DFT results

Compound & Theory & C-H distance in the transition state (breaking bond) [Å] & Magnitude of the transition state's imaginary frequency (rigid slab) [cm-1] & Net Bader charge on the adsorbate in the transition state [e] & Zero-point correction to the forward barrier [eV] \\
\hline
the reaction CH3C(CH)OH* → CH2C(CH)OH* + H* on Pt(111) & rev-vdW-DF2 & 1.50 & 774 & 0.14 & -0.13 \\